When niobium dioxide fluoride in P2_12_12_1, No. 19 is calculated with r²SCAN shifted to the HSE06 gap, the photon energy at which the direct absorption coefficient reaches 1 μm⁻¹ is 4.47 eV, the computed absorption onset relative to the band gap is 0.10 eV, the photon energy at which the direct absorption coefficient reaches 10 μm⁻¹ is 4.52 eV, the α_dir(589 nm) is 0.00 per μm and the maximum theoretical PV efficiency for a 0.5-micrometer-thick absorber (direct absorption only) is 0.0 %. We ran r²SCAN+U shifted to the HSE06 gap on tavorite lithium iron phosphate hydroxide and found that its photon energy at which the direct absorption coefficient reaches 1 μm⁻¹ is 4.03 eV, its computed absorption onset relative to the band gap is 0.02 eV, its photon energy at which the direct absorption coefficient reaches 10 μm⁻¹ is 4.14 eV, its α_dir(589 nm) is 0.00 per μm and its maximum theoretical PV efficiency for a 0.5-micrometer-thick absorber (direct absorption only) is 0.0 %.